Simulation summary

| compound | system | theory | remark | W Bader charge (ground state) [e] | Bader charge on W in the core-hole state, including the charge of the hole [e] | difference between the highest and lowest initial-state W 4f7/2 shifts of like atoms [eV] |
|---|---|---|---|---|---|---|
| W(110) (clean surface) | surface W atom (bonded to 10 W, and to Ga of the adsorbate; level with the adsorbate-free surface's top heavy atom; one of 3 alike) beside reacted GaMe3 (split into CH3Ga (on W) and 2 × CH3 (on W)), adsorbed at a surface density of 0.88 × 10¹⁴ per cm² | r2SCAN on r2SCAN+rVV10 geometries | other products may be lower | -0.07 | -0.70 | 0.23 |